Simulation summary

compound; space group; system; method; remark; result
SiC; P63mc; 4H polytype, in compression along [0001], other stresses relaxed; r2SCAN; -; "length of the most stretched Si–C bond at 21% compressive strain 1.865 Å; length of the most stretched Si–C bond at 21.5% compressive strain 1.868 Å; length of the most stretched Si–C bond at 22% compressive strain 1.871 Å"
Si; #227; ordered substitutional alloy with C occupying 1/16 of the Si sites, neutral Si₁₅C supercell, space group F-43m, uniaxial tension along [111], all other stress components relaxed; r2SCAN; the structure may change to another form before the highest stress; "Si-C bond length (most elongated bond of this type) under a tensile strain of 10.6% 2.728 Å; Si-C bond length (most elongated bond of this type) under a tensile strain of 11.2% 2.818 Å; Si-C bond length (most elongated bond of this type) under a tensile strain of 12.5% 3.018 Å; Si-C bond length (most elongated bond of this type) under a tensile strain of 15% 3.349 Å; Si-C bond length (most elongated bond of this type) under a tensile strain of 17.5% 3.710 Å; Si-C bond length (most elongated bond of this type) under a tensile strain of 18.8% 3.842 Å"